Computed values

According to r2SCAN+rVV10, the reaction Zr-O + H2O → Zr-OH + H-O of one molecule with one Zr-O bond in ZrO₂ with an amorphous structure (molecular precursor state at one 150° Zr–O–Zr bridge selected for a low transition state, bond to be broken 2.01 Å, 7 O on the attacked Zr, 2 Zr on the leaving O) (remark: a learned potential made the glass; other bonds change too) has a Bader charge on the attacked Zr atom of 2.68 e, a q_Bader(leaving O) of -1.27 e, a Bader charge on the O atom of the molecule of -1.35 e and a partial charge (Bader) on the transferred H of 0.66 e.
According to r2SCAN+rVV10, the reaction Zr-O + H2O → Zr-OH + H-O of one molecule with one Zr-O bond in ZrSiO₄ with an amorphous structure (at one 2.02 Å bond picked for a low product, with the attacked Zr bonded to 6 O, and the leaving O to 3 Zr at angles of 92° and 159° to the bond, in the product) (remark: a learned potential made the glass; other bonds change too; the attacked bond doesn't fully break) has a Bader charge on the attacked Zr atom of 2.77 e, a q_Bader(leaving O) of -1.31 e, a Bader charge on the O atom of the molecule of -1.31 e and a partial charge (Bader) on the transferred H of 0.64 e.
At the r2SCAN+rVV10 level, the reaction Zr-O + H2O → Zr-OH + H-O of one molecule with one Zr-O bond in Zr₂Al₂O₇ with an amorphous structure (at one 2.28 Å bond picked as typical, with the attacked Zr bonded to 8 O, and the leaving O to 2 Al and 2 Zr at angles of 99°, 102° and 135° to the bond, at the transition state) (remark: a learned potential made the glass; other bonds change too; the highest of 2 saddles; the attacked bond doesn't fully break; a higher saddle may lie on the way) shows a Bader charge on the attacked Zr atom of 2.65 e, a q_Bader(leaving O) of -1.51 e, a Bader charge on the O atom of the molecule of -1.30 e and a partial charge (Bader) on the transferred H of 0.62 e.